DFT results

With DFT (r2SCAN), we obtain for an O atom (bonded to 1 In and 2 Ga; 3.21 Å from the defect) at interstitial H (charge +1; as a hydroxyl; nearest metals In at 2.7 Å, In at 2.8 Å, In at 3.0 Å, Ga at 3.2 Å and Ga at 3.3 Å) in amorphous InGaZnO4 of low density (5.53 g/cm³) (remark: not checked against measurements; a learned potential made the glass; includes a lasting rearrangement of the glass; without the cell's charged background, about 0.2 eV higher per unit of positive charge; with the core hole its sign may differ) an O 1s XPS binding energy shift (initial-state approximation) referenced to the mean of all O sites in the defect-free film of 0.10 eV and a ΔE_B(O 1s, initial state) with respect to the same site in the defect-free cell of -0.24 eV.
With DFT (r2SCAN), we obtain for an O atom (bonded to 3 In; to 4 In without the defect; 2.40 Å from the defect) at an O vacancy holding one H (charge +1; as H on metal; the missing O was bonded to 3 In and 1 Ga; nearest metals In at 2.5 Å, In at 2.5 Å, In at 2.7 Å, Ga at 2.7 Å and In at 3.0 Å) in indium gallium oxide (amorphous, 1 In per 1 Ga) (remark: not checked against measurements; a learned potential made the glass; includes a lasting rearrangement of the glass; without the cell's charged background, about 0.2 eV higher per unit of positive charge; with the core hole its sign may differ) an O 1s XPS binding energy shift (initial-state approximation) referenced to the mean of all O sites in the defect-free film of -0.37 eV and a ΔE_B(O 1s, initial state) with respect to the same site in the defect-free cell of -0.54 eV.
Calculations on an O atom (bonded to 1 In and 2 Ga; 3.12 Å from the defect) at an O vacancy (charge +2; the missing O was bonded to 1 In and 2 Ga; nearest metals Ga at 2.1 Å, Ga at 2.4 Å, Ga at 2.8 Å, In at 3.2 Å and Ga at 3.4 Å) in indium gallium oxide (amorphous, 1 In per 2 Ga) with DFT (r2SCAN) (remark: not checked against measurements; a learned potential made the glass; includes a lasting rearrangement of the glass; without the cell's charged background, about 0.2 eV higher per unit of positive charge; with the core hole its sign may differ) yield an O 1s XPS binding energy shift (initial-state approximation) referenced to the mean of all O sites in the defect-free film of -0.13 eV and a ΔE_B(O 1s, initial state) with respect to the same site in the defect-free cell of -0.11 eV.
Calculations on an O atom (bonded to 1 In and 3 Zn; 2.94 Å from the defect) at an O vacancy (charge +2; the missing O was bonded to 1 In and 2 Zn; nearest metals Zn at 2.2 Å, In at 2.2 Å, Zn at 2.2 Å, Zn at 2.5 Å and Zn at 2.8 Å) in indium zinc oxide (amorphous, 1 In per 3 Zn) with DFT (r2SCAN) (remark: not checked against measurements; a learned potential made the glass; without the cell's charged background, about 0.2 eV higher per unit of positive charge; with the core hole its sign may differ) yield an O 1s XPS binding energy shift (initial-state approximation) referenced to the mean of all O sites in the defect-free film of 0.45 eV and a ΔE_B(O 1s, initial state) with respect to the same site in the defect-free cell of 0.40 eV.
Calculations on an O atom (bonded to 2 Ga and 1 Zn; 2.69 Å from the defect) at an O vacancy holding two H (charge 0; as two H on metals; the missing O was bonded to 2 Ga and 2 Zn; nearest metals Ga at 2.2 Å, Ga at 2.4 Å, Zn at 2.5 Å, Zn at 2.6 Å and Ga at 3.6 Å) in amorphous Ga-Zn oxide (Ga:Zn = 2:1) with DFT (r2SCAN) (remark: not checked against measurements; a learned potential made the glass; with the core hole its sign may differ) yield an O 1s XPS binding energy shift (initial-state approximation) referenced to the mean of all O sites in the defect-free film of 0.57 eV and a ΔE_B(O 1s, initial state) with respect to the same site in the defect-free cell of 0.32 eV.
With DFT (r2SCAN), we obtain for an O atom (of a hydroxyl; neighbours Ga at 1.83 Å (which has 4 O), Zn at 1.95 Å (4 O); H at 0.996 Å; 1.0 Å from the defect) at interstitial H (charge -1; as a hydroxyl; nearest metals Ga at 2.4 Å, Zn at 2.5 Å, Zn at 2.5 Å, Ga at 2.8 Å and Ga at 3.0 Å) in gallium zinc oxide (amorphous, 1 Ga per 1 Zn) (remark: not checked against measurements; a learned potential made the glass; metals trap two of the electrons; without the cell's charged background, about 0.2 eV higher per unit of positive charge; with the core hole its sign may differ) an O 1s XPS binding energy shift (initial-state approximation) referenced to the mean of all O sites in the defect-free film of 0.30 eV and a ΔE_B(O 1s, initial state) with respect to the same site in the defect-free cell of 0.53 eV.
Calculations on an O atom (bonded to 2 In and 2 Zn; 3.58 Å from the defect) at an O vacancy (charge +2; the missing O was bonded to 1 In and 3 Zn; nearest metals Zn at 1.8 Å, In at 2.5 Å, Zn at 2.5 Å, Zn at 2.6 Å and In at 3.3 Å) in indium zinc oxide (amorphous, 1 In per 2 Zn) with DFT (r2SCAN) (remark: not checked against measurements; a learned potential made the glass; includes a lasting rearrangement of the glass; without the cell's charged background, about 0.2 eV higher per unit of positive charge; with the core hole its sign may differ) yield an O 1s XPS binding energy shift (initial-state approximation) referenced to the mean of all O sites in the defect-free film of -0.06 eV and a ΔE_B(O 1s, initial state) with respect to the same site in the defect-free cell of -0.12 eV.
Calculations on an O atom (neighbours Zn at 1.89 Å (which has 4 O), Zn at 1.98 Å (4 O), Zn at 2.04 Å (3 O), Zn at 2.14 Å (4 O); 2.98 Å from the defect) at interstitial H (charge -1; as H on metal; nearest metals Zn at 1.6 Å, Zn at 1.8 Å, Ga at 3.2 Å, Ga at 3.4 Å and Zn at 3.5 Å) in gallium zinc oxide (amorphous, 1 Ga per 2 Zn) with DFT (r2SCAN) (remark: not checked against measurements; a learned potential made the glass; usually not the lowest form at this charge; includes a lasting rearrangement of the glass; without the cell's charged background, about 0.2 eV higher per unit of positive charge; with the core hole its sign may differ) yield an O 1s XPS binding energy shift (initial-state approximation) referenced to the mean of all O sites in the defect-free film of -0.12 eV and a ΔE_B(O 1s, initial state) with respect to the same site in the defect-free cell of -0.93 eV.